Calculated properties

crystal, space group, case, theory, result, expt.
GeO2, -, "(001) film, about 7 Å thick, with Si for the outermost Ge", GGA-PBEsol, E_vac − E_CBM 7.02 eV, -
θ-Al2O3, C2/m, "(001) surface, 16.4 Å film", rigid-ion Morse (force field), surface energy per unit area 2.47 J m⁻², Al2O3 (phase not stated): mean surface energy 0.905 J/m² (polycrystal)